DFT results

## Cu2Ru2O5 (space group P21)
DFT (r2SCAN) results
atomic volume: 10.8 Å3/atom

## ScRu3Au (space group No. 51)
DFT (r2SCAN) results
atomic volume: 15.5 Å3/atom

## ZnGa2ZrN4 (space group P3m1), no spin
DFT (r2SCAN) results
atomic volume: 11.5 Å3/atom

## Zr3Cd2B4 (space group No. 164)
DFT (r2SCAN) results
atomic volume: 14.2 Å3/atom

## VCo3Pd2 (space group No. 12)
DFT (r2SCAN) results
atomic volume: 12.7 Å3/atom

## Sc3In2N5 (space group I4/mmm)
DFT (r2SCAN) results
atomic volume: 11.9 Å3/atom

## BaCoRuH6 (space group No. 9)
r2SCANh results
atomic volume: 11.1 Å3/atom

## Co4Be3Ga2 (space group P4/mmm)
DFT (r2SCAN) results
atomic volume: 10.3 Å3/atom

## ZrTa2Ge3 (space group No. 62)
DFT (r2SCAN) results
atomic volume: 17.2 Å3/atom

## In3Ge2 (space group No. 164)
DFT (r2SCAN) results
atomic volume: 26.6 Å3/atom

## Cu3SiO5 (space group No. 5)
DFT (r2SCAN) results
atomic volume: 11.7 Å3/atom

## WFe5Si2 (space group P-4m2)
DFT (r2SCAN) results
atomic volume: 12.1 Å3/atom

## InTiWN2 (space group Cmcm)
DFT (r2SCAN) results
atomic volume: 13.6 Å3/atom

## Sb2SiS6 (space group No. 43)
DFT (r2SCAN) results
atomic volume: 28.3 Å3/atom

## MgNi2O4 (space group No. 74)
r2SCAN+U results
atomic volume: 9.9 Å3/atom

## Y2PtSe4 (space group No. 55)
r2SCAN+rVV10 results
atomic volume: 23.5 Å3/atom